Calculated properties

Calculations on vanadium (V, which isn't a vacancy) on Ga's site in wurtzite GaN (P63mc) with HSE06 hybrid DFT yield a distance from the V atom to its nearest neighbour, N (charge +2) of 1.81 Å, a displacement of the V atom from the lattice site (charge +2) of 0.02 Å, a distance from the V atom to its nearest neighbour, N (charge +1) of 1.88 Å, a displacement of the V atom from the lattice site (charge +1) of 0.04 Å, a distance from the V atom to its nearest neighbour, N (charge 0) of 1.96 Å and a displacement of the V atom from the lattice site (charge 0) of 0.04 Å.